Simulation summary

According to r²SCAN on HSE06 geometries, the N<sub>O</sub>-F<sub>i</sub> associate in monoclinic ZrO<sub>2</sub> [P2<sub>1</sub>/c] (charge -1, spin 1/2, on the O site with 3 Zr at a mean 2.09 Å, about C1 symmetry, nucleus: O with 3 Zr at 2.05 to 2.11 Å, 2.45 Å from the atom with the most spin) (remark: this charge is never the stable one; in a test radical the isotropic part was over 25% off the all-electron value) has an isotropic ¹⁷O hyperfine coupling a of -33.9 MHz and an axial ¹⁷O hyperfine coupling b (A∥ = a + 2b) of -12.7 MHz.

At the HSE06 level, O on N's site next to a vacancy of N in wurtzite GaN [P63mc] (charge +1, spin 1/2, about Cs symmetry, nucleus: O with 4 Ga at 1.97 to 2.10 Å, part of the defect, 2.1 Å from the atom with the most spin) shows an isotropic ¹⁷O hyperfine coupling a of -108 MHz, an axial ¹⁷O hyperfine coupling b (A∥ = a + 2b) of -8.70 MHz, a quadrupole coupling eQVzz/h of ¹⁷O of 1.27 MHz, a field-gradient asymmetry η of 0.03, a net spin on the atom (in its Voronoi cell) of 0.071 electrons and a net s spin on the atom (in its PAW sphere) of 0.012 electrons.

At the DD-PBE0 on HSE06 geometries level, Be on Ga's site next to Hf on Ga's site in β-Ga2O3 [C2/m] (charge +1, spin 1/2, on the Ga site with 4 O at a mean 1.84 Å and the Ga site with 6 O at a mean 2.00 Å, about C1 symmetry, nucleus: O with 1 Be at 1.61 Å and 2 Ga at 1.83 to 1.95 Å, 2.67 Å from the atom with the most spin) shows an isotropic ¹⁷O hyperfine coupling a of -2.69 MHz, an axial ¹⁷O hyperfine coupling b (A∥ = a + 2b) of -3.69 MHz, a quadrupole coupling eQVzz/h of ¹⁷O of 5.53 MHz and a net spin on the atom (in its Voronoi cell) of 0.019 electrons.

According to DD-PBE0 on HSE06 geometries, the point defect Mn<sub>Ge</sub> in rutile GeO<sub>2</sub> (charge -1, spin 2, about D2h symmetry, nucleus: O with 3 Ge at 1.84 to 1.90 Å, 4.4 Å from the atom with the most spin, mean of 2 alike) has an isotropic ¹⁷O hyperfine coupling a of -2.82 MHz, an axial ¹⁷O hyperfine coupling b (A∥ = a + 2b) of -0.23 MHz, a quadrupole coupling eQVzz/h of ¹⁷O of 7.56 MHz and a net spin on the atom (in its Voronoi cell) of 0.004 electrons.